Simulation summary

According to DFT-PBE, monoclinic FePtPd₂Ni₂(100) [C2] (4.3 Å thick) (remark: doubtful: it includes the strain energy of another functional's geometry) has a γ_surf of 1.61 J/m2.

At the DFT (r2SCAN) level, hexagonal TiMo₃N₄ [P6̄m2] shows a near-Fermi-level density of states (DOS, window half-width ≈ 0.4 eV) of 0.428 states/eV per atom.

At the HSE06@PBE level, β-trisilicon tetranitride(0001) (4.4 Å thick) shows an EA of 4.06 eV. Experimentally, Si3N4 (amorphous) has an electron affinity of 2.1 eV.

At the Stillinger-Weber (force field) level, trigonal ordered Cd₀.₅Hg₀.₅Se₀.₅Te₀.₅ [P3m1] shows a mean atomic volume of 30.9 A^3/atom.

At the DFT-PBEsol level, monoclinic ScVB₂(010) [P2₁/m] (6.1 Å thick) shows an electron work function of 3.66 eV.

According to PET-OMat-S+D3(BJ) (machine-learned potential), CaCdAsI [Pmm2] has a mean atomic volume of 37.5 A^3/atom.

According to AM05, a neutral Al vacancy (4-fold site) in sillimanite (Al2SiO5) [Pnma] (32-atom cell) has a total spin magnetic moment of the cell of 3 μB and a maximum spin magnetic moment on a single atom of 0.766 μB.

At the PW91 level, cubic HfPtSi(110) [F4̄3m] (10.8 Å thick) (remark: doubtful: it includes the strain energy of another functional's geometry) shows a γ_surf of 2.18 J/m2.

At the DFT-PBE level, the (11-20) surface of InGaN2 [P3m1] (6.8 Å film) shows an E_vac − E_VBM of 5.50 eV.

At the DFT-PBEsol level, monoclinic Nb₃Co₈ [C2/m] (remark: doubtful: it includes the strain energy of another functional's geometry) shows a formation energy of -0.10 eV/atom.

According to rev-vdW-DF2, orthorhombic ordered W₀.₅Mo₀.₅Te₂ [Pmma] has a lattice constant a of 14.08 Å, a unit cell dimension b of 3.536 Å and a c of 6.125 Å.

At the DFT-PBE level, the (001) surface of AlSc2N3 [Immm] (4.6 Å film) shows a nearest-neighbor distance averaged over all atoms of 2.096 Å, a slab thickness between the outermost nuclei of 2.915 Å and a shortest interatomic distance of 2.071 Å.